YAg2GaS4 (space group P1), Zr substitutional on Y (ZrY), Wyckoff position 1a (0.38, 0.59, 0.97) | DD-RSH-CAM | ε(1+/1−) − E_v: 1.67 eV | E_c − ε(1+/1−): 0.53 eV
indium gallium zinc oxide (ZnInGaO4) (space group R3m), O self-interstitial (O_i) | r2SCAN with HSE06 band edges | ε(1+/0) − E_v: 1.23 eV | E_c − ε(1+/0): 1.78 eV | ε(0/2−) − E_v: 2.61 eV | E_c − ε(0/2−): 0.40 eV